Computed values

[rev-vdW-DF2] HfWN2 (P-6m2): density of states within about 0.2 eV of the Fermi level = 0.395 states/eV per atom, mean Fermi velocity = 6.342 10⁵ m/s
[HSE03] MgAl2SiO6 (P-6m2, no. 187), at 3 GPa: calculated smallest direct gap = 2.823 eV